{"formula": "amorphous GeSe", "case": "reaction Ge-Ge + HF → Ge-F + H-Ge of one molecule with one Ge-Ge bond, at one 2.53 Å bond picked as typical, with the attacked Ge bonded to 2 Se and 2 Ge, and the leaving Ge to 2 Se and 2 Ge at angles of 95°, 108° and 139° to the bond, at the transition state", "xc": "r²SCAN+rVV10", "remark": "a learned potential made the glass", "imaginary vibrational frequency with the remaining glass atoms frozen [cm-1]": 1072, "Ge···Ge separation between the attacked centre and the departing atom [Å]": 3.01, "distance between the attacked Ge and the F of the molecule [Å]": 2.12, "distance between the F of the molecule and the transferred H [Å]": 1.39, "interatomic distance between the departing Ge and the migrating H [Å]": 1.75}
{"formula": "amorphous silicon oxycarbide with 9% C and no H (modelled as Si42C10O64)", "case": "reaction Si-O + HBr → Si-Br + H-O of one molecule with one Si-O bond, at one 1.67 Å bond picked as typical, with the attacked Si bonded to 3 O and 1 C, and the leaving O to 2 Si at an angle of 131° to the bond, at the transition state", "xc": "r²SCAN+rVV10", "remark": "the glass is a bond-switching model", "imaginary vibrational frequency with the remaining glass atoms frozen [cm-1]": 67, "Si(attacked)–O(leaving) distance [Å]": 1.95, "distance between the attacked Si and the Br of the molecule [Å]": 2.77, "distance between the Br of the molecule and the transferred H [Å]": 2.02, "interatomic distance between the departing O and the migrating H [Å]": 1.00}
{"formula": "BPSG dielectric containing three boron and two phosphorus atoms per 14 silicon atoms (represented by Si₂₈B₆P₄O₇₅)", "case": "reaction Si-O + CH3OH → Si-OCH3 + H-O of one molecule with one Si-O bond, transition structure for scission of a representative 1.62 Å bond in a 143° Si–O–Si bridge, target Si bound to 4 O, departing O to 2 Si", "xc": "r²SCAN+rVV10", "remark": "the glass is a bond-switching model", "imaginary vibrational frequency with the remaining glass atoms frozen [cm-1]": 528, "Si(attacked)–O(leaving) distance [Å]": 1.91, "distance between the attacked Si and the O of the molecule [Å]": 1.78, "distance between the O of the molecule and the transferred H [Å]": 1.32, "interatomic distance between the departing O and the migrating H [Å]": 1.12}
{"formula": "InGaZnO₄ (amorphous)", "case": "reaction In-O + H2S → In-SH + H-O of one molecule with one In-O bond, at the first-order saddle point, one 2.12 Å In–O bond taken as typical, attacked In bonded to 5 O, leaving O to 4 In angled at 90°, 99°, 117° from the bond", "xc": "r²SCAN+rVV10", "remark": "a learned potential made the glass; other bonds change too; the attacked bond doesn't fully break", "imaginary vibrational frequency with the remaining glass atoms frozen [cm-1]": 689, "In(attacked)–O(leaving) distance [Å]": 2.24, "distance between the attacked In and the S of the molecule [Å]": 2.95, "distance between the S of the molecule and the transferred H [Å]": 1.55, "interatomic distance between the departing O and the migrating H [Å]": 1.34}